Calculated properties

high-pressure orthorhombic FeP₄ | r2SCAN+rVV10 | formation enthalpy -0.35 eV atom⁻¹
tetragonal HfVAu₄ (space group P4/mmm, #123) | r2SCAN meta-GGA | formation enthalpy -0.37 eV atom⁻¹